Computed values

crystal & case & method & remark & result \\
\hline
glassy GeO$_{2}$ & reaction Ge-O + H2 → Ge-H + H-O of one molecule with one Ge-O bond, for cleavage of one 1.77 Å bond selected for a low transition-state energy, where the attacked Ge has 4 O neighbors and the departing O has 2 Ge neighbors, with an Ge–O–Ge angle of 116° & r²SCAN on r²SCAN+rVV10 geometries & not checked against measurements; a learned potential made the glass & energy of the molecular precursor state relative to the gas-phase molecule plus the empty glass -0.02 eV \\
conversion of adsorbed Al(CH3)2ClF and adsorbed RuF4 into adsorbed Ru(CH3)F4 and adsorbed Al(CH3)ClF on Al-terminated RuAl(100) & - & harmonic transition-state theory on rev-vdW-DF2 & this method missed its lab check on barriers; the barrier may be too low, as DFT didn't follow the whole path & log10(k$_{f}$/s⁻¹) at 200 °C, per site at unit coverages 1.0; log10(k$_{f}$/s⁻¹) at 300 °C, per site at unit coverages 2.7; log10(k$_{f}$/s⁻¹) at 400 °C, per site at unit coverages 4.0; log10(k$_{rev}$/s⁻¹) at 300 °C, per site at unit coverages 5.3 \\